Computed values

Antisite Si on the C sublattice adjacent to a C vacancy defect in 4H-SiC [P63mc] was studied in r²SCAN (remark: Si_C–v_C can rearrange into a lower defect), where its binding energy (positive if they attract) (Si_C(0) + v_C(+2) → Si_C–v_C(+2)) equals 0.62 eV, its binding energy (positive if they attract) (Si_C(0) + v_C(+1) → Si_C–v_C(+1)) equals 1.05 eV, its binding energy (positive if they attract) (Si_C(0) + v_C(0) → Si_C–v_C(0)) equals 1.48 eV and its binding energy (positive if they attract) (Si_C(0) + v_C(-1) → Si_C–v_C(-1)) equals 1.46 eV.